{"formula": "LuLaC2", "sg": "R-3m", "xc": "DFT-PBEsol", "density of states N(E) averaged over approximately EF ± 0.2 eV [states/eV per atom]": 1.239, "isotropic shear modulus μ (Hill approximation) [GPa]": 29.55, "isotropic Young's modulus in the Voigt–Reuss–Hill (VRH) scheme [GPa]": 81.37, "stiffness matrix element C11 [GPa]": 170.2, "stiffness matrix element C12 [GPa]": 73.90, "stiffness matrix element C13 [GPa]": 84.06}
{"formula": "CdSnAsSb", "sg": "R3m, #160", "xc": "PBEsol+D3(BJ)", "density of states N(E) averaged over approximately EF ± 0.2 eV [states/eV per atom]": 0.073}
{"formula": "VNi₅", "sg": "C2/m, #12", "xc": "r²SCAN+rVV10", "density of states N(E) averaged over approximately EF ± 0.2 eV [states/eV per atom]": 0.988}
{"formula": "Zr2CdC", "sg": "P63/mmc", "case": "on the lattice of Zr2InC", "xc": "MS2", "density of states N(E) averaged over approximately EF ± 0.2 eV [states/eV per atom]": 0.688}
{"formula": "SrAg4P2", "sg": "R-3m", "xc": "DFT-PBEsol", "density of states N(E) averaged over approximately EF ± 0.2 eV [states/eV per atom]": 0.116, "isotropic shear modulus μ (Hill approximation) [GPa]": 25.53, "isotropic Young's modulus in the Voigt–Reuss–Hill (VRH) scheme [GPa]": 69.08, "stiffness matrix element C11 [GPa]": 143.5, "stiffness matrix element C12 [GPa]": 75.73, "stiffness matrix element C13 [GPa]": 45.60}
{"formula": "Ti₃CuAl₂", "sg": "P3m1, #156", "xc": "DFT-r2SCAN", "density of states N(E) averaged over approximately EF ± 0.2 eV [states/eV per atom]": 0.956, "stiffness matrix element C11 [GPa]": 96.28, "stiffness matrix element C12 [GPa]": 138.7, "stiffness matrix element C13 [GPa]": 81.04, "stiffness matrix element C33 [GPa]": 222.6, "stiffness matrix element C44 [GPa]": 42.89}
{"formula": "Ti₃NbCN₃", "sg": "P4/mmm, #123", "xc": "optB88-vdW", "density of states N(E) averaged over approximately EF ± 0.2 eV [states/eV per atom]": 0.409}
{"formula": "Hf3BC3", "sg": "P4/mmm", "xc": "DFT-HSE06", "density of states N(E) averaged over approximately EF ± 0.2 eV [states/eV per atom]": 0.144}
{"formula": "BaSrPdGa", "sg": "R3m, #160", "xc": "DFT-r2SCAN", "density of states N(E) averaged over approximately EF ± 0.2 eV [states/eV per atom]": 1.010, "mean carrier speed at the Fermi energy [10⁵ m/s]": 3.141}
{"formula": "ZrRh₂", "sg": "P6₃/mmc, #194", "xc": "DFT-HSE06", "density of states N(E) averaged over approximately EF ± 0.2 eV [states/eV per atom]": 0.408}
{"formula": "Nb₂Mo", "sg": "I4/mmm, #139", "xc": "DFT-r2SCAN", "density of states N(E) averaged over approximately EF ± 0.2 eV [states/eV per atom]": 0.885, "mean carrier speed at the Fermi energy [10⁵ m/s]": 5.430, "directionally averaged bare plasma frequency [eV]": 7.462, "Drude ħω_p (ab-plane component) [eV]": 7.883, "c-axis Drude plasma frequency [eV]": 6.538, "orientation-averaged ρλ product [10⁻¹⁶ Ω m²]": 6.319}
{"formula": "ZrMo₂SiC₄", "sg": "P3m1, #156", "case": "biaxially strained by +1% in the (101̄0) plane, cell otherwise fixed", "xc": "DFT-PBEsol", "density of states N(E) averaged over approximately EF ± 0.2 eV [states/eV per atom]": 0.348, "strain energy per atom [meV atom⁻¹]": 3.315, "average in-plane stress (σxx + σyy)/2 (tensile > 0) [GPa]": 4.149}
{"formula": "TaNb₂", "sg": "Cmmm, #65", "xc": "DFT-PBEsol", "density of states N(E) averaged over approximately EF ± 0.2 eV [states/eV per atom]": 1.442, "isotropic shear modulus μ (Hill approximation) [GPa]": 46.59, "isotropic Young's modulus in the Voigt–Reuss–Hill (VRH) scheme [GPa]": 129.3, "νH": 0.387, "polycrystalline P-wave velocity [km/s]": 4.680, "polycrystalline shear wave velocity [km/s]": 2.008}
{"formula": "tantalum diarsenide (TaAs₂)", "sg": "P6₂22, #180", "case": "at a pressure of 10 GPa", "xc": "DFT-r2SCAN", "density of states N(E) averaged over approximately EF ± 0.2 eV [states/eV per atom]": 0.466}
{"formula": "PtCu", "sg": "Pmmn, #59", "case": "keeping the PtPd lattice", "xc": "DFT-PBEsol", "density of states N(E) averaged over approximately EF ± 0.2 eV [states/eV per atom]": 0.963, "mean carrier speed at the Fermi energy [10⁵ m/s]": 3.292}
{"formula": "Mg₂EuAs₂", "sg": "P3̄m1, #164", "case": "biaxially strained by -1.5% in the (0001) plane, cell otherwise fixed", "xc": "DFT (LDA)", "density of states N(E) averaged over approximately EF ± 0.2 eV [states/eV per atom]": 0.897, "near-EF spin polarization [%]": 97.40, "largest on-site spin moment [Bohr magnetons]": 6.731}